Simulation summary

Q: What does LDA give for CaHf3B8 (P6/mmm, hexagonal)?
A: The net magnetic moment is 0.00 μB/atom.

Q: What does r2SCAN give for Li2BaCd4 (I4/mmm, tetragonal)?
A: The net magnetic moment is 0.00 μB/atom.

Q: What does HSE06 give for fergusonite LuTaO4 (C2/c, monoclinic)?
A: The formation energy is -3.35 eV/atom.

Task: estimate the strained cells' levels (r2SCAN, without spin-orbit coupling) result for Si2Te3 (P1) (temperature: 900, bands: hse06, carriers: electrons, doping: 19).
Answer: electrons' deformation potential 1.1 eV